Formula, Symmetry, Case, Theory, Remark, Result
baddeleyite (zirconium dioxide), -, "Li_Zr, charge -2, spin 1/2, about C1 symmetry, nucleus: Zr with 7 O at 2.05 to 2.25 Å, 2.23 Å from the atom with the most spin", r2SCAN on HSE06 geometries, this charge is never the stable one, ⁹¹Zr quadrupole coupling constant CQ -25.5 MHz; integrated spin magnetization in the atom's Voronoi volume -0.014 electrons
ZrSiO4, I41/amd, "La on Zr's site next to interstitial H, charge +1, spin 1/2, about C1 symmetry, nucleus: Zr with 8 O at 2.06 to 2.30 Å, 2.22 Å from the atom with the most spin", r2SCAN on HSE06 geometries, this charge is never the stable one, ⁹¹Zr quadrupole coupling constant CQ -21.6 MHz; integrated spin magnetization in the atom's Voronoi volume -0.011 electrons
ordered Hf0.5Zr0.5O2, "Pc, #7", "Si_Hf-F_O complex, polar orthorhombic phase, Hf and Zr in alternate (001) planes, charge 0, spin 1/2, on the O site with 2 Hf and 1 Zr at a mean 2.11 Å, about C1 symmetry, nucleus: Zr with 7 O at 2.10 to 2.29 Å, 3.3 Å from the atom with the most spin", PBEsol on HSE06 geometries, this charge is never the stable one, ⁹¹Zr quadrupole coupling constant CQ 18.3 MHz; integrated spin magnetization in the atom's Voronoi volume 0.011 electrons
monoclinic HfO2, P21/c, "Ti on Hf's site next to Zr on Hf's site, charge -2, spin 1, about C1 symmetry, nucleus: Zr with 7 O at 1.96 to 2.31 Å, part of the defect, 3.91 Å from the atom with the most spin", DD-PBE0 on HSE06 geometries, not checked against measurements, ⁹¹Zr quadrupole coupling constant CQ -33.6 MHz
wurtzite AlN, P63mc, "Si on Al's site next to Zr on Al's site, charge +1, spin 1/2, about C1 symmetry, nucleus: Zr with 5 N at 2.03 to 2.73 Å, part of the defect and with the most spin", HSE06, not checked against measurements, ⁹¹Zr quadrupole coupling constant CQ -21.0 MHz; asymmetry parameter of the electric-field-gradient (EFG) tensor 0.69
alpha-aluminum oxide, "R-3c, #167", "Zr_Al-C_Al complex, charge -1, spin 1/2, about C1 symmetry, nucleus: Zr with 7 O at 1.91 to 2.82 Å and 1 C at 2.24 Å, part of the defect, 2.24 Å from the atom with the most spin", DD-PBE0 on HSE06 geometries, this charge is never the stable one, ⁹¹Zr quadrupole coupling constant CQ -64.4 MHz; integrated spin magnetization in the atom's Voronoi volume 0.078 electrons